Simulation summary

- bare Ir(111), F atom (bonded to N; one of 3 alike) of intact adsorbed NF3, coverage 0.98 per nm²: PBEsol ΔSCF on r2SCAN+rVV10 geometries (remark: its lab check passed, but had no case like this; at best metastable, as a reacted form is lower) F 1s core-level binding energy relative to E_F (calibrated against one experimental peak) 685.66 eV
- polar o-ZrO₂ with 6.25% of the cations replaced by Si, ε_biax = 0%, (111) film, one Zr₃₀Si₂O₆₄ SQS, monodomain, axes: 1 long, 3 along P (P = 0 in fluorite): LDA (remark: not checked against measurements) clamped-film piezoelectric coefficient d33,f along the film normal -2.13 pm/V
- amorphous Si₃N₄ with NH₂ and NH surface densities of 4.3 and 4.3 nm⁻², respectively, S atom (in CH3O3S; bonded to 3 O and C) of reacted MeSO3H (split into CH3O3S (on Si) and H (on N)), 0.86 nm⁻² coverage: r2SCAN ΔSCF on r2SCAN+rVV10 geometries (remark: not checked against measurements; one small patch, and a learned potential made the glass; the surface is metastable, as it has a lower form; other products may be lower) S 2p3/2 core-electron binding energy shift (ΔCEBE) from S attached to 3 O and one C in gaseous MsOH -1.65 eV, initial-state part of the S 2p3/2 shift (relative to S bonded to 3 O and C in gaseous MeSO3H) -0.41 eV, final-state (screening) part of the S 2p3/2 shift (relative to S bonded to 3 O and C in gaseous MeSO3H) -1.24 eV
- Y₅Si₃H in P6₃/mcm, structure optimized with r2SCAN: LAK (remark: a lower, magnetic state may exist) ρ₀λ product along a (constant mean free path approximation) 43.3 ×10⁻¹⁶ Ω m², c-axis ρ₀λ figure of merit in the constant-mean-free-path approximation 21.5 ×10⁻¹⁶ Ω m², ρλ product (constant mean free path, from the direction-averaged conductivity) 32.3 ×10⁻¹⁶ Ω m²
- H-terminated Si₀.₅Ge₀.₅(100)-(2×1) with one H per dimer atom, etch step (*Ge)(*Si)Si(OH)2 + H2O(g) → (*Si)Si(OH)3 + *GeH (H2O breaking the Si-Ge back bond; once the site has reacted with 1 H2O), at the Si that starts bonded to O at 1.64, O at 1.65, Si at 2.36 and Ge at 2.40 Å, whose 2.40 Å bond breaks, 1.22 nm² cell: r2SCAN+rVV10 (remark: not checked against measurements; one random arrangement of the alloy) ΔE_ads prior to reaction (< 0 when bound) -0.51 eV, ΔE (separated reactants → product) -0.69 eV
- free-standing Hf₀.₅Zr₀.₅O₂ slab (parent phase: polar orthorhombic Pca21, orientation: (010), cation layers: 6), polar axis along c, alternating Hf and Zr planes, 2 HF adsorbed per 27 Å² surface cell on each side: r2SCAN+rVV10 (remark: not checked against measurements) (d_1,2 − d_bulk)/d_bulk for cation planes numbered from the surface (mean over both sides of the slab) -1.3 %, (d_2,3 − d_bulk)/d_bulk for cation planes numbered from the surface (mean over both sides of the slab) 0.1 %, (d_3,4 − d_bulk)/d_bulk for cation planes numbered from the surface (mean over both sides of the slab) -0.3 %
- an isolated pair of neutral Si and Sn atoms, lowest electronic state found, head-on collision, by centre-of-mass energy: scalar-relativistic ωB97M-V (remark: not checked against measurements) minimum approach distance at an energy of 1000 eV 0.549 Å, minimum approach distance at an energy of 3000 eV 0.3713 Å
- low quartz (SiO₂), complex formed by a substitutional Al impurity at the Si site and a substitutional F impurity at the O site, charge +1, spin 1/2, about C1 symmetry, nucleus: O with 1 Si at 1.65 Å and 1 Al at 1.72 Å, with the most spin: r2SCAN on HSE06 geometries (remark: HSE06, which gave the structure, may spread the hole too far; in a test radical the isotropic part was over 25% off the all-electron value) ¹⁷O A_iso -39.9 MHz, A_dip(¹⁷O) (A∥ = A_iso + 2A_dip) -56.1 MHz
- elementary step CH₂CO* + O* → CHCO* + OH* on W(110): harmonic transition-state theory on optB88-vdW//rev-vdW-DF2 (remark: the same calculation in rev-vdW-DF2 missed its lab check on barriers) log10(k_f/s⁻¹) at 200 °C, per site at unit coverages -2.9, log10(k_f/s⁻¹) at 300 °C, per site at unit coverages 0.0, log10(k_f/s⁻¹) at 400 °C, per site at unit coverages 2.0, log10 of the reverse rate coefficient in s⁻¹ per surface site at 300 °C, for unit coverages of the reacting species 5.5
- N-for-O substitution in amorphous In-Ga oxide with 2 In to every 1 Ga, O site, original bond lengths 1.83 Å (Ga), 2.11 Å (In), 2.19 Å (In): HSE06 (remark: a learned potential made the glass; not checked against measurements, and a related check on crystals missed; a single hole may be bound too weakly; one site in one model) effective U of the defect 0.56 eV
- the transition state of the gas-phase insertion SiH2Cl2 + SiH2 → SiH2ClSiH2Cl, singlet path: ωB97X-D3(BJ) imaginary frequency magnitude 146 cm-1, sum of Hirshfeld atomic charges Σq over the fragment from reactant 1 0.02 e
- non-crystalline Al₂O₃ with 7.2 surface OH groups per square nanometer, reaction O-H* + SiH2Cl2 → O-SiH2Cl* + HCl, 1.11 nm² slab cell, gas phase at 10 Pa: transition-state theory on optB88-vdW//r2SCAN+rVV10 (remark: r2SCAN+rVV10 missed its lab check on sticking probabilities; includes a surface proton's move; one patch of a glass that a learned potential made; other bonds change too; the saddle covers only part of the step; the slab has a lower form) k_B T² d ln k/dT for the reaction from the adsorbed state at 250 °C 0.19 eV, log10[k(250 °C)/s⁻¹] for the adsorbed precursor state reacting 10.9
- monoclinic Hf₀.₅Zr₀.₅O₂, space group P21/c, doped with calcium (3.12% of cation sites) and containing 1.56% compensating oxygen vacancies, 0% biaxial strain relative to the polar phase's (001) plane, lowest-energy orientation for this phase, one Zr₁₆Hf₁₅CaO₆₃ SQS cell: LDA (remark: not checked against measurements) min(a_pc, b_pc, c_pc) 5.001 Å, intermediate-length cell edge in the pseudocubic setting 5.199 Å, long-axis lattice parameter of the pseudocubic cell 5.237 Å
- ZnO:H (P6₃mc) with [H] = 8.8×10²⁰ cm⁻³ (2.08% of O sites), ordered neutral dopants, r2SCAN lattice parameters of the pristine host, site symmetry 3m, spin-orbit coupling neglected: r²SCAN (remark: not checked against measurements; another form is close in energy, and other methods may prefer it) M_rms·V_cell for dopant scattering of electrons (q = 0.60 Å⁻¹, states 1.05 eV from E_c) 160 eV Å³
- amorphous InGaZnO4, O atom (bonded to 1 In and 2 Ga; 2.78 Å from the defect) at an O vacancy (charge 0; the missing O was bonded to 1 Ga and 3 Zn; nearest metals Ga at 1.5 Å, Zn at 1.5 Å, Zn at 2.6 Å, Zn at 2.7 Å and Ga at 3.6 Å): r²SCAN (remark: such values missed their lab check; a learned potential made the glass) ¹⁷O quadrupole coupling constant (C_Q) 5.43 MHz, asymmetry parameter η of the electric field gradient tensor 0.43
- C in place of one Si atom 4.5 Å below the Si-terminated IrSi(011) surface, axes b < a < c: BEEF-vdW on rescaled rev-vdW-DF2 geometries (remark: the same calculation in rev-vdW-DF2 missed its lab check on pure metals) ΔE for host + CH₄(g) → host with C in place of one Si + 2 H₂(g) + Si(s) 5.11 eV
- reaction Ni(EtCp)* + O* → Ni* + cyclo[C(CH2CH3)(O)CHCHCHCH]* on Ni(111): optB88-vdW//rev-vdW-DF2 (remark: the same calculation in rev-vdW-DF2 missed its lab check; close to its periodic image, so may depend on the cell's size; DFT didn't follow the whole path) activation energy relative to the separately adsorbed reactants 2.04 eV
- gaseous AlEtCl2, name: dichloro(ethyl)aluminium: binary-encounter-Bethe (BEB) theory on Hartree-Fock orbitals with an ωB97M-V threshold (remark: not checked against measurements) σ_ion (total, electron impact, 12 eV) 0.186 Å², σ_ion (total, electron impact, 15 eV) 1.50 Å², σ_ion (total, electron impact, 20 eV) 5.01 Å², σ_ion (total, electron impact, 30 eV) 9.73 Å², σ_ion (total, electron impact, 50 eV) 13.5 Å², σ_ion (total, electron impact, 70 eV) 14.1 Å²
- S + Sb system (two neutral atoms in free space), lowest-lying state found, measured from the free-atom dissociation limit: scalar-relativistic r2SCAN (remark: not checked against measurements) pair potential V(r) at r = 0.6 Å 886.9 eV, pair potential V(r) at r = 0.7 Å 531.6 eV, pair potential V(r) at r = 0.8 Å 323.5 eV, pair potential V(r) at r = 0.9 Å 204.9 eV, pair potential V(r) at r = 1 Å 134.5 eV, pair potential V(r) at r = 1.1 Å 90.25 eV
- substitutional Cl on the Rh site 3.3 Å below the Si-terminated (011) surface of MnP-type RhSi, unit cell with b < a < c, Cl leaves the site during geometry optimization: rev-vdW-DF2 (remark: a whole plane shifted sideways, so it may depend on the slab's size) height of Cl relative to the top atomic plane of the clean surface -3.37 Å, displacement Δr of Cl from its nominal lattice site 0.86 Å, d_min(Cl–Rh) 2.31 Å, d_min(Cl–Si) 2.38 Å, Bader effective charge of Cl -0.69 e, maximum host-atom displacement Δr_max 0.75 Å
- gas-phase dissociative electron attachment e⁻ + SiEt → Si⁻ + C2H5: ωB97M-V//ωB97X-D3(BJ) (remark: not checked against measurements) E_th (thermochemical, 0 K) 1.56 eV
- bare TiN(100) substrate compared with an amorphous Si₃N₄ substrate exposing 4.3 NH₂ and 4.3 NH sites per nm², initial uptake of tricarbonyl(trimethylenemethane)ruthenium after the inhibitor trimethoxy(propyl)silane (100 Pa; a full layer wherever it stays), precursor partial pressure 10 Pa: transition-state theory on rev-vdW-DF2//r2SCAN+rVV10 (no better than guessing on published processes) (remark: this method missed its lab check on sticking probabilities; first steps on ideal surfaces, not a film's selectivity; one patch of a glass that a learned potential made; the limits are for a further step that takes 1 s or no time; the slab has a lower form; this approach missed its lab check on selectivity) lower limit of log10 of the uptake rate on TiN(100) over that on Si₃N₄ at 150 °C 3.8, lower limit of log10 of the uptake rate on TiN(100) over that on Si₃N₄ at 250 °C 0.6, lower limit of log10 of the uptake rate on TiN(100) over that on Si₃N₄ at 350 °C -1.6, upper limit of log10 of the uptake rate on TiN(100) over that on Si₃N₄ at 150 °C 13.7, upper limit of log10 of the uptake rate on TiN(100) over that on Si₃N₄ at 250 °C 12.0, upper limit of log10 of the uptake rate on TiN(100) over that on Si₃N₄ at 350 °C 9.7
- Si vacancy with added 2 H near the interface of SiO2 on 4H-SiC(11-20), Δz = 2.3 Å into 4H-SiC from interface 1: r²SCAN (remark: one site in one model; the defect moves or rebonds away from this site; not checked against measurements) reaction energy of defect passivation against molecular H₂, with the Fermi level half the band gap above the 4H-SiC valence band edge (positive if endothermic, negative if exothermic) -2.69 eV
- the reaction Ta(CH3)(NH)Cl2* + H* → Ta(NH)Cl2* + CH4* on N-terminated ε-TaN(10-11): optB88-vdW//rev-vdW-DF2 (remark: the same calculation in rev-vdW-DF2 missed its lab check; the barrier may be far too high, as the path may not begin at the reactant's lowest pose) activation energy relative to the separately adsorbed reactants 1.55 eV
- (1̄11)-oriented monoclinic HfO₂ after surface hydroxylation (2.3 × 10¹⁴ terminal and 2.3 × 10¹⁴ bridging OH groups/cm²), C atom (in C3H9HfNO; bonded to 2 H, N and C) of the adsorbed product of the step (O)2Hf(NEtMe)2* + H2O → (O)2Hf(NEtMe)(OH)* + HNEtMe (earlier: Hf(NEtMe)4 binds at O-H and loses NEtMe as HNEtMe, then the grafted group loses NEtMe as HNEtMe to another O-H), 0.76 nm⁻² coverage: HSE06 ΔSCF on r2SCAN+rVV10 geometries (remark: its lab check passed, but had no case like this; the product may have lower forms) binding energy E_b of the carbon 1s level with respect to the vacuum level of the surface without adsorbates (calibrated to one measured line) 290.82 eV
- rutile SnO₂ in P4₂/mnm, Sn-site vacancy, charge -2, spin 1, about Ci symmetry, nucleus: O with 3 Sn at 2.07 to 2.08 Å, 2.63 Å from the atom with the most spin, mean of 2 alike: DD-PBE0 on HSE06 geometries (remark: this charge is never the stable one) ¹⁷O A_iso -6.04 MHz, A_dip(¹⁷O) (A∥ = A_iso + 2A_dip) -5.55 MHz, ¹⁷O quadrupole coupling constant 5.84 MHz, net spin within the atom's Voronoi cell 0.059 electrons
- LiNbO3-type LiTaO₃, B interstitial, μ_i = μ_i(pure element) for every species: HSE06 (remark: a lower state may be missing; not checked against measurements) formation energy with the Fermi level at midgap -2.85 eV, favored charge state for the Fermi level at the gap center 3 e, formation energy E_f of the defect with charge +3 for a Fermi level at the top of the valence band -11.08 eV, formation energy E_f of the defect with charge +1 for a Fermi level at the top of the valence band -1.51 eV, formation energy E_f of the defect with charge -1 for a Fermi level at the top of the valence band 8.66 eV
- gaseous Sn(CH2tBu)Cl3, name: trichloro(neopentyl)tin: r2SCAN-D4//ωB97X-D3(BJ) (remark: not checked against measurements) first vertical ionization energy 9.83 eV, electron affinity at the fixed neutral geometry 0.37 eV, EA_ad 1.84 eV, anion VDE 3.16 eV
- (100)-oriented HfF₄ surface, reaction HfH* + F* + SiH4(g) → HfH2* + SiH3F(g) at a top Hf atom (originally bonded to 6 F), simulation cell with a 1.52 nm² cross-section parallel to the surface: ωB97M-V//r2SCAN+rVV10 (remark: not checked against measurements) ΔE of ligand uptake 0.92 eV
- lanthanum interstitial in hydrogenated SiCN glass, 39 at.% hydrogen, charge state 0, ground-state site in each structural model, averaged over models: r²SCAN (remark: not checked against measurements; the glass is a bond-switching model) formation energy in the La-rich limit (bulk La reference) -0.25 eV, incorporation energy relative to an isolated La atom -4.18 eV
- tetragonal GeO₂, complex formed by a substitutional N impurity at the O site and an O-site vacancy, charge +2, spin 1/2, about C2v symmetry, nucleus: O with 3 Ge at 1.88 to 1.90 Å, 3.21 Å from the atom with the most spin, mean of 2 alike: r2SCAN on HSE06 geometries ¹⁷O quadrupole coupling constant 7.79 MHz, net spin within the atom's Voronoi cell 0.002 electrons
- aqueous cleavage of the Ge-N bond of Ge(OH)3-NHGeH3 (a cluster model of germanium oxynitride) by HF2⁻, plus 3 explicit H2O, etchant conc. 1 M, proceeding associatively on a path other than the lowest found: ωB97M-V/SMD//B3LYP-D4 (remark: this method missed its lab check) activation free energy at 25 °C (largest rise from the reactants or any earlier minimum) 37.3 kJ/mol